crystal & space group & system & theory & remark & result \\
\hline
monoclinic ZrO$_{2}$ & - & As-on-O substitution, on the 4e site with 3 Zr + 1 O neighbours at a mean 2.21 Å & HSE06 & - & nearest-neighbor As-O distance (charge state +5) 1.77 Å; displacement of As from the lattice site in charge state +5 1.78 Å; nearest-neighbor As-O distance (charge state +3) 1.80 Å; displacement of As from the lattice site in charge state +3 1.36 Å; nearest-neighbor As-O distance (charge state +1) 1.97 Å; displacement of As from the lattice site in charge state +1 1.40 Å \\
tetragonal HfO$_{2}$ & No. 137 & As-on-Hf substitution & r2SCAN & this charge state isn't settled & nearest-neighbor As-O distance (charge state +1) 1.73 Å; displacement of As from the lattice site in charge state +1 0.00 Å; nearest-neighbor As-O distance (charge state -1) 1.83 Å; displacement of As from the lattice site in charge state -1 0.44 Å; nearest-neighbor As-O distance (charge state -3) 2.08 Å; displacement of As from the lattice site in charge state -3 1.02 Å \\
bixbyite In$_{2}$O$_{3}$ & - & As-on-In substitution, on the 8a site with 6 O neighbours at a mean 2.18 Å & HSE06 & this charge state isn't settled & nearest-neighbor As-O distance (charge state +2) 1.88 Å; displacement of As from the lattice site in charge state +2 0.00 Å \\
YAG (Y3Al5O12) & Ia-3d & As on Y's site & HSE06 & - & nearest-neighbor As-O distance (charge state +2) 1.87 Å; displacement of As from the lattice site in charge state +2 0.64 Å; nearest-neighbor As-O distance (charge state 0) 1.91 Å; displacement of As from the lattice site in charge state 0 0.55 Å \\